α-quartz SiO2(10-10) with 7.6 vicinal silanols per nm², after adsorbing 3.1 HCl per nm², 1.31 nm² cell by r2SCAN+rVV10 (remark: from a provisional projection) -> mean ICOHP for H-Cl pairs where the added H binds to 1 Cl -7.35 eV, ICOBI_avg (H–Cl) for added H with 1 H–Cl bonds 0.78